With r²SCAN shifted to the HSE06 gap, we obtain for hexagonal BaPtO3 (P6_3cm) a no(589 nm) of 2.14 and a refractive index at 589 nm for light polarized along c of 2.46. Calculations on monoclinic AgVAsO6 (C2/c) with r²SCAN shifted to the HSE06 gap yield an index of refraction along b at a wavelength of 589 nm of 3.56, an index of refraction at 39° to the a-axis for a wavelength of 589 nm of 3.52 and a 589 nm refractive index for polarization 41° off the c-axis of 7.48. Calculations on monoclinic Cs2Pu2ZrS6 (C2/m) with r²SCAN+rVV10 shifted to the HSE06 gap yield a refractive index at 589 nm nearly normal to the ab plane of 2.16, an index of refraction at 23° to the a-axis for a wavelength of 589 nm of 2.55 and an index of refraction at 589 nm along a principal axis tilted 23° from b of 2.64. Calculations on triclinic NaSn2MoF8 (P-1) with r²SCAN+U shifted to the HSE06 gap yield an index of refraction at 24° to the a-axis for a wavelength of 589 nm of 1.70, a 589 nm refractive index for polarization 45° off the c-axis of 1.74 and an index of refraction at 589 nm along a principal axis tilted 54° from b of 1.75. Calculations on hexagonal SrRuO3 (P6_3mc) with r²SCAN shifted to the HSE06 gap yield a no(589 nm) of 2.25 and a refractive index at 589 nm for light polarized along c of 3.77. With r²SCAN+rVV10 shifted to the HSE06 gap, we obtain for Ba6SbAs2P (P21/c) a n(589 nm) nearly ⊥ bc of 3.49, a 589 nm refractive index for polarization 5° off the c-axis of 3.62 and an index of refraction along b at a wavelength of 589 nm of 3.82. With r²SCAN shifted to the HSE06 gap, we obtain for monoclinic Cu3Zn(P2O7)2 (P2_1/c) an index of refraction at 49° to the a-axis for a wavelength of 589 nm of 1.72, an index of refraction along b at a wavelength of 589 nm of 1.73 and a 589 nm refractive index for polarization 32° off the c-axis of 1.78. Calculations on orthorhombic BaAg2Se2 (Pnma) with r²SCAN+rVV10 shifted to the HSE06 gap yield a refractive index at 589 nm for light polarized along a of 3.13, an index of refraction along b at a wavelength of 589 nm of 2.77 and a refractive index at 589 nm for light polarized along c of 3.34. Calculations on triclinic C27H28AsI2PPd (P1) with r²SCAN+rVV10 shifted to the HSE06 gap yield an index of refraction at 589 nm along a principal axis tilted 40° from b of 1.89, a 589 nm refractive index for polarization 47° off the c-axis of 2.05 and an index of refraction at 37° to the a-axis for a wavelength of 589 nm of 2.07. With r²SCAN+U shifted to the HSE06 gap, we obtain for rhombohedral Ni2Fe3W(PO4)6 (R3) a no(589 nm) of 1.97 and a refractive index at 589 nm for light polarized along c of 2.10. Calculations on rhombohedral CsPaAs2 (R-3m) with r²SCAN+rVV10 shifted to the HSE06 gap yield a no(589 nm) of 5.72 and a refractive index at 589 nm for light polarized along c of 3.35. With r²SCAN+rVV10 shifted to the HSE06 gap, we obtain for orthorhombic K2LiAgTe2 (Ibam) a refractive index at 589 nm for light polarized along a of 2.50, an index of refraction along b at a wavelength of 589 nm of 2.46 and a refractive index at 589 nm for light polarized along c of 2.52. Calculations on C7H6Br2N4Zn (P21/c) with r²SCAN+rVV10 shifted to the HSE06 gap yield an index of refraction along b at a wavelength of 589 nm of 1.74, an index of refraction at 28° to the a-axis for a wavelength of 589 nm of 1.83 and a 589 nm refractive index for polarization 16° off the c-axis of 1.91. With r²SCAN+U shifted to the HSE06 gap, we obtain for monoclinic WP2O7 (P2_1) a 589 nm refractive index for polarization 30° off the c-axis of 1.79, an index of refraction along b at a wavelength of 589 nm of 1.97 and an index of refraction at 14° to the a-axis for a wavelength of 589 nm of 2.08. Calculations on monoclinic Zr2O(AsO4)2 (C2/m) with r²SCAN shifted to the HSE06 gap yield a 589 nm refractive index for polarization 12° off the c-axis of 1.81, an index of refraction along b at a wavelength of 589 nm of 1.84 and an index of refraction at 30° to the a-axis for a wavelength of 589 nm of 1.84. Calculations on monoclinic BiMgF5 (P2_1/c) with r²SCAN shifted to the HSE06 gap with spin–orbit coupling yield a 589 nm refractive index for polarization 35° off the c-axis of 1.62, an index of refraction along b at a wavelength of 589 nm of 1.63 and an index of refraction at 40° to the a-axis for a wavelength of 589 nm of 1.66.